Ba-substituted polar orthorhombic HfO2 with Ba on 3.12% of cation sites and 1.56% of the O sites vacant to compensate it (film constrained in plane to the (001) net of the polar phase, biaxially strained by 0%, own lowest-energy orientation, alloy modeled by one Hf31BaO63 SQS) was studied in r2SCAN+rVV10, where its crystal volume per cation-sublattice site equals 33.42 Å^3 and its average biaxial film stress σf (compressive negative) equals 0.0 GPa. Within r2SCAN+rVV10//rev-vdW-DF2, CH3I(ads) → CH3(ads) + I(ads) on the Mo(111) surface (remark: not checked against measurements) is found to have a reaction energy E_rxn, non-interacting separate adsorbates of -2.41 eV.